Calculated properties

When a neutral native aluminum interstitial (Al_i) in TiNiSi-type YPdAl (vs. pure elements, 24 atoms/cell) is calculated with TM (remark: doubtful: it includes the strain energy of another functional's geometry), the E_f is 1.78 eV.
When a neutral arsenic-on-niobium antisite (As_Nb) in barium niobium arsenide (BaNbAs) (P4/nmm) (vs. pure elements, 24 atoms/cell) is calculated with MACE-MPA-0 (machine-learned potential), the E_f is 0.45 eV.
We ran r2SCAN on a neutral Cu interstitial in Cu2HgSnS2Te2 (C2) (32-atom cell, from the pure elements) and found that its E_f is 1.27 eV.
We ran PBEsol on a neutral titanium-on-tantalum antisite (Ti_Ta) (site 1 of 2) in tantalum titanium carbide (Ta2TiC3) (P-3m1) (vs. pure elements, 48 atoms/cell) and found that its E_f is -0.93 eV.
We ran WC on a neutral boron interstitial defect (B_i) in LaMnSiN (P4/nmm) (vs. pure elements, 32 atoms/cell) (remark: doubtful: it includes the strain energy of another functional's geometry) and found that its E_f is -0.21 eV.
We ran r2SCAN+D3(BJ) on a neutral aluminum-on-copper antisite (Al_Cu) (next to 4 Al and 8 Pt) in Ru-Pt-Cu-Al compound RuPt4Cu2Al (P4/mmm) (vs. pure elements, 32 atoms/cell) and found that its E_f is -1.76 eV.
When a neutral yttrium-on-thallium antisite (Y_Tl) (site 1 of 2) in actinium yttrium thallium selenide (AcYTl2Se4) (P2/m) (vs. pure elements, 32 atoms/cell) is calculated with r2SCAN, the E_f is -0.65 eV.
We ran r2SCAN on a neutral vacancy on the tantalum sublattice (V_Ta) (next to 8 Ta) in Ta-Nb compound Ta3Nb (P4/mmm) (in the tantalum-rich limit, using a cell of 32 atoms) and found that its E_f is 3.06 eV.